Simulation summary

Crystal  Space group  System  Method  Lattice parameter a [Å]  Lattice constant c [Å]  Average distance from the dopant site to its 4 nearest neighbors [Å]  Relative variation of the volume per atom [%]
Mg2AgInS4  I-42m, tetragonal  point defect Bi_S, 5% Bi substitution  r2SCAN meta-GGA  5.837  11.33  2.827  2.130